When the reaction SiHCl3(g) → SiCl3* + H* (dissociative adsorption) at the two atoms of the upper terrace's last dimer (bare Si and bare Si) on clean 2×1-reconstructed Si(001) surface containing rebonded SB steps (4.73 nm² cell) is calculated with transition-state theory on HSE06-D3(BJ)//r2SCAN+rVV10 (remark: r2SCAN+rVV10 missed its lab check on barriers; the steps were kept buckled, though a level form with spins is lower in some methods), the log10 of the gas-surface reaction rate in s⁻¹ per free site at a reactant gas pressure of 1 Torr and 400 °C is 2.1, the log10 of the gas-surface reaction rate in s⁻¹ per free site at a reactant gas pressure of 1 Torr and 600 °C is 2.0, the log10 of the gas-surface reaction rate in s⁻¹ per free site at a reactant gas pressure of 1 Torr and 800 °C is 1.9, the log10 of the gas-surface reaction rate in s⁻¹ per free site at a reactant gas pressure of 1 Torr and 1000 °C is 1.9, the common logarithm of the rate constant in s⁻¹ for the adsorbed reactant to cross the barrier at 400 °C is 8.8 and the common logarithm of the rate constant in s⁻¹ for the adsorbed reactant to cross the barrier at 600 °C is 9.5.